{"formula": "monoclinic Ba2InSbAs", "sg": "P21/m", "xc": "r2SCAN+rVV10", "mean Bader basin volume (Ba) [Å³]": 30.8, "mean Bader basin volume (In) [Å³]": 30.3, "mean Bader basin volume (Sb) [Å³]": 51.1, "mean Bader basin volume (As) [Å³]": 38.8}
{"formula": "hexagonal BiPt3O8", "sg": "P63mc", "xc": "r2SCAN", "mean Bader basin volume (Bi) [Å³]": 17.1, "mean Bader basin volume (Pt) [Å³]": 13.2, "mean Bader basin volume (O) [Å³]": 13.2}
{"formula": "triclinic C9H14N2O2S", "sg": "P-1", "xc": "r2SCAN+rVV10", "mean Bader basin volume (C) [Å³]": 8.2, "mean Bader basin volume (H) [Å³]": 5.8, "mean Bader basin volume (O) [Å³]": 14.7, "mean Bader basin volume (N) [Å³]": 12.9, "mean Bader basin volume (S) [Å³]": 33.1}
{"formula": "Zr4PdAs", "sg": "P4/mcc", "xc": "r2SCAN", "mean Bader basin volume (Zr) [Å³]": 18.8, "mean Bader basin volume (Pd) [Å³]": 22.8, "mean Bader basin volume (As) [Å³]": 22.2}
{"formula": "pharmacolite (CaHAsO4·2H2O)", "xc": "r2SCAN+rVV10", "mean Bader basin volume (Ca) [Å³]": 11.7, "mean Bader basin volume (H) [Å³]": 1.7, "mean Bader basin volume (As) [Å³]": 7.7, "mean Bader basin volume (O) [Å³]": 16.4}
{"formula": "hexagonal Zr6AlTe2", "sg": "P-62m", "xc": "r2SCAN", "mean Bader basin volume (Zr) [Å³]": 19.0, "mean Bader basin volume (Al) [Å³]": 22.7, "mean Bader basin volume (Te) [Å³]": 31.1}
{"formula": "orthorhombic PtZn2", "sg": "Cmcm", "xc": "r2SCAN", "mean Bader basin volume (Pt) [Å³]": 19.4, "mean Bader basin volume (Zn) [Å³]": 11.4}
{"formula": "Sr3Ag4In4", "sg": "Immm", "xc": "r2SCAN", "mean Bader basin volume (Sr) [Å³]": 21.2, "mean Bader basin volume (Ag) [Å³]": 29.6, "mean Bader basin volume (In) [Å³]": 29.8}
{"formula": "CuGa2AsTe2", "sg": "I-4m2", "xc": "r2SCAN+rVV10", "mean Bader basin volume (Cu) [Å³]": 16.4, "mean Bader basin volume (Ga) [Å³]": 17.6, "mean Bader basin volume (As) [Å³]": 29.6, "mean Bader basin volume (Te) [Å³]": 35.5}
{"formula": "monoclinic AuSb2P", "sg": "Cm", "xc": "r2SCAN", "mean Bader basin volume (Au) [Å³]": 23.3, "mean Bader basin volume (Sb) [Å³]": 23.8, "mean Bader basin volume (P) [Å³]": 21.6}
{"formula": "hexagonal BaAgP", "sg": "P63/mmc", "xc": "r2SCAN+rVV10", "mean Bader basin volume (Ba) [Å³]": 26.1, "mean Bader basin volume (Ag) [Å³]": 22.8, "mean Bader basin volume (P) [Å³]": 28.2}
{"formula": "monoclinic La4MnSe7", "sg": "Cm", "xc": "r2SCAN+rVV10", "mean Bader basin volume (La) [Å³]": 22.0, "mean Bader basin volume (Mn) [Å³]": 13.2, "mean Bader basin volume (Se) [Å³]": 33.5}
{"formula": "orthorhombic Na3PtSb2", "sg": "Immm", "xc": "r2SCAN+rVV10", "mean Bader basin volume (Na) [Å³]": 10.3, "mean Bader basin volume (Pt) [Å³]": 30.1, "mean Bader basin volume (Sb) [Å³]": 43.8}
{"formula": "rhombohedral NbV2Mo2", "sg": "R-3m", "xc": "r2SCAN", "mean Bader basin volume (Nb) [Å³]": 15.3, "mean Bader basin volume (V) [Å³]": 11.8, "mean Bader basin volume (Mo) [Å³]": 18.3}
{"formula": "KBiO2", "sg": "C2/c", "xc": "r2SCAN", "mean Bader basin volume (K) [Å³]": 19.3, "mean Bader basin volume (Bi) [Å³]": 23.8, "mean Bader basin volume (O) [Å³]": 16.7}
{"formula": "orthorhombic SrAgAsO4", "sg": "Cmcm", "xc": "r2SCAN", "mean Bader basin volume (Ag) [Å³]": 20.3, "mean Bader basin volume (Sr) [Å³]": 16.7, "mean Bader basin volume (As) [Å³]": 7.7, "mean Bader basin volume (O) [Å³]": 15.4}
{"formula": "monoclinic La3Pd8Zn3", "sg": "C2/m", "xc": "r2SCAN", "mean Bader basin volume (La) [Å³]": 20.8, "mean Bader basin volume (Pd) [Å³]": 20.2, "mean Bader basin volume (Zn) [Å³]": 14.4}
{"formula": "orthorhombic PHF2", "sg": "P212121", "xc": "r2SCAN+rVV10", "mean Bader basin volume (P) [Å³]": 12.3, "mean Bader basin volume (H) [Å³]": 8.3, "mean Bader basin volume (F) [Å³]": 14.4}
{"formula": "rhombohedral Rb2Ag3PaBr12", "sg": "R-3m", "xc": "r2SCAN+rVV10", "mean Bader basin volume (Rb) [Å³]": 31.4, "mean Bader basin volume (Ag) [Å³]": 19.2, "mean Bader basin volume (Pa) [Å³]": 18.9, "mean Bader basin volume (Br) [Å³]": 38.7}
{"formula": "rhombohedral La3As2", "sg": "R-3m", "xc": "r2SCAN+rVV10", "mean Bader basin volume (La) [Å³]": 31.5, "mean Bader basin volume (As) [Å³]": 35.2}
{"formula": "tetragonal MgAgGa2", "sg": "I4/mmm", "xc": "r2SCAN", "mean Bader basin volume (Mg) [Å³]": 6.2, "mean Bader basin volume (Ag) [Å³]": 21.4, "mean Bader basin volume (Ga) [Å³]": 21.5}
{"formula": "triclinic Er2Cu(SO4)2(TeO3)2", "sg": "P-1", "xc": "r2SCAN+U", "mean Bader basin volume (Er) [Å³]": 12.5, "mean Bader basin volume (Cu) [Å³]": 8.8, "mean Bader basin volume (Te) [Å³]": 17.8, "mean Bader basin volume (S) [Å³]": 3.5, "mean Bader basin volume (O) [Å³]": 14.2}
{"formula": "monoclinic C32H20Cl4Cu2N2O8", "sg": "C2/m", "xc": "r2SCAN+rVV10", "mean Bader basin volume (N) [Å³]": 13.0, "mean Bader basin volume (H) [Å³]": 6.2, "mean Bader basin volume (Cu) [Å³]": 9.1, "mean Bader basin volume (C) [Å³]": 10.2, "mean Bader basin volume (O) [Å³]": 15.1, "mean Bader basin volume (Cl) [Å³]": 29.5}
{"formula": "orthorhombic BaLa4Cr4TiO15", "sg": "Cmmm", "xc": "r2SCAN+U", "mean Bader basin volume (Ba) [Å³]": 20.0, "mean Bader basin volume (La) [Å³]": 17.6, "mean Bader basin volume (Cr) [Å³]": 7.1, "mean Bader basin volume (Ti) [Å³]": 6.5, "mean Bader basin volume (O) [Å³]": 11.4}